{"compound": "AlCd2CuSe4", "space_group": "#121", "method": "r²SCAN", "directionally averaged hole effective mass (harmonic mean) [m_e]": 0.638}
{"compound": "In2Se4Sr", "space_group": "#97", "method": "PBEsol", "directionally averaged hole effective mass (harmonic mean) [m_e]": 0.664, "Voigt–Reuss–Hill shear modulus [GPa]": 17.75, "Hill-averaged Young's modulus [GPa]": 44.74, "second-order elastic constant C11 [GPa]": 46.78, "second-order elastic constant C12 [GPa]": 20.34}
{"compound": "calcium orthogermanate", "space_group": "#40", "method": "PBEsol", "directionally averaged hole effective mass (harmonic mean) [m_e]": 1.236, "Voigt–Reuss–Hill shear modulus [GPa]": 33.04, "Hill-averaged Young's modulus [GPa]": 87.92, "polycrystalline Poisson's ratio ν (Hill average)": 0.330, "polycrystalline longitudinal sound velocity [km/s]": 5.778}
{"compound": "rubidium dibromoiodide", "space_group": "#166", "method": "r²SCAN", "remark": "doubtful", "directionally averaged hole effective mass (harmonic mean) [m_e]": 2.083}
{"compound": "B2GaP3", "space_group": "#156", "method": "LAK", "directionally averaged hole effective mass (harmonic mean) [m_e]": 0.297}
{"compound": "BaBrSe", "space_group": "#71", "method": "PBEsol+D3(BJ)", "remark": "doubtful", "directionally averaged hole effective mass (harmonic mean) [m_e]": 1.965}
{"compound": "Ag2CuGd3O6", "space_group": "#12", "method": "HSE06", "remark": "doubtful", "directionally averaged hole effective mass (harmonic mean) [m_e]": 3.527}
{"compound": "MgPb4S4Se", "space_group": "#12", "method": "r²SCAN", "directionally averaged hole effective mass (harmonic mean) [m_e]": 0.232}
{"compound": "F6InTa", "space_group": "#225", "method": "PBEsol", "directionally averaged hole effective mass (harmonic mean) [m_e]": 1.027, "Voigt–Reuss–Hill shear modulus [GPa]": 3.39, "Hill-averaged Young's modulus [GPa]": 9.50, "second-order elastic constant C11 [GPa]": 34.11, "second-order elastic constant C12 [GPa]": 6.68}
{"compound": "SnCd4Se5", "space_group": "I-4", "method": "PBEsol", "remark": "doubtful", "directionally averaged hole effective mass (harmonic mean) [m_e]": 4.835}
{"compound": "CaMgSi", "space_group": "F-43m", "method": "r²SCAN", "directionally averaged hole effective mass (harmonic mean) [m_e]": 1.054}
{"compound": "Ge2HgMgP4", "space_group": "#82", "method": "AM05", "directionally averaged hole effective mass (harmonic mean) [m_e]": 0.198}
{"compound": "YScNb2O8", "space_group": "I-4", "method": "HLE17", "directionally averaged hole effective mass (harmonic mean) [m_e]": 2.243}
{"compound": "CdHgSe4Zn2", "space_group": "#156", "method": "r²SCAN", "directionally averaged hole effective mass (harmonic mean) [m_e]": 0.211}
{"compound": "BiCd2Li4Mg2Sb3", "space_group": "#42", "method": "r²SCAN", "directionally averaged hole effective mass (harmonic mean) [m_e]": 0.181, "frequency of the highest optical mode at Γ in the computed cell [cm⁻¹]": 318.3, "alloy formation enthalpy from the P-4m2 parent compounds Li2MgCdBi2 and Li2MgCdSb2 [meV per atom]": 1.375}
{"compound": "GeMgTe2", "space_group": "#166", "method": "r²SCAN", "directionally averaged hole effective mass (harmonic mean) [m_e]": 0.874}